DFT results

Formula & Space group & Case & Method & Remark & Calculated energy gap [eV] & experiment \\
\hline
MgSn4Se5 & C2/m & - & DFT-HSE06 & - & 0.31 & - \\
Zn2K3F7 & I4/mmm & +0.8% (100) biaxial strain & DFT-HSE06 & - & 6.58 & - \\
InZnAsSe & R3m & (0001)-plane biaxial strain: +1%, cell clamped out of plane & ωB97X & doubtful: the run may have ended in a false, metastable or unconverged electronic or spin state & 4.93 & - \\
ScAuO2 & P63/mmc & -0.5% biaxial strain in the (0001) plane & DFT-HSE06 & - & 2.96 & - \\
BiZnRb & P-6m2 & - & SCAN & - & 0.00 & - \\
V3Cr2 & Fmmm & - & PBEsol+DMFT & - & 0.00 & - \\
rock-salt aluminum nitride & - & (110)-plane biaxial strain: -3%, cell clamped out of plane & DFT-HSE06 & - & 5.78 & unstrained AlN (wurtzite, P63mc): band gap 6.3 eV (298 K) \\
IrBaSiO6 & P312 & uniaxial [11-20] strain of -1% & DFT-PBEsol & - & 0.00 & - \\
SnTi2ZrS8 & P2/m & +1.5% (001) biaxial strain & HSE12s & - & 0.63 & - \\
SnGa2ZnN4 & I-4 & - & DFT-HSE06 & - & 1.95 & - \\
Al5CuZr & P4/mmm & - & rVV10 & - & 0.00 & - \\
ZrSi4C5 & P3m1 & - & DFT-HSE06 & - & 1.64 & - \\
1T-silicon ditelluride & - & +1.2% (0001) biaxial strain & DFT-HSE06 & - & 0.00 & - \\
BaSr2Cd2O5 & C2/m & - & DFT-HSE06 & - & 3.19 & - \\
In2AlN3 & P3m1 & at 10 GPa & DFT-HSE06 & - & 1.59 & - \\
YSc2AlN4 & R3m & - & DFT-HSE06 & - & 1.19 & - \\